DFT results

V2Al2Zn (space group P-1) by PET-OMat-S (machine-learned potential) (remark: doubtful: the cell and its end members may not have kept one structure) => excess enthalpy over a mechanical mixture of C2/m V2Al3 and C2/m V2Zn3 17.92 meV per atom